Q: What does B3LYP-D4/C-PCM with no outer waters give for aqueous [Ru(C2O4)(OH)(H2O)3] (octahedral, doublet, ligand bound by 2 carboxyl O; ligand, in any protonation state: oxalate)?
A: The shortest distance from Ru to a coordinated carboxyl O atom is 2.026 Å, the longest Ru–O coordination bond length to a carboxyl donor atom is 2.037 Å, the Ru–O(hydroxide) bond distance is 1.929 Å, the shortest Ru–O(water) distance is 2.119 Å and the longest Ru–OH2 bond length is 2.133 Å.

Task: estimate the B3LYP-D4/C-PCM with no outer waters result for Ru(C3H2O4)(H2O)4⁺ (aq) (octahedral, doublet, ligand bound by 2 carboxyl O; ligand, in any protonation state: malonate).
Answer: shortest distance from Ru to a coordinated carboxyl O atom 1.970 Å, longest Ru–O coordination bond length to a carboxyl donor atom 2.023 Å, shortest Ru–O(water) distance 2.045 Å and longest Ru–OH2 bond length 2.125 Å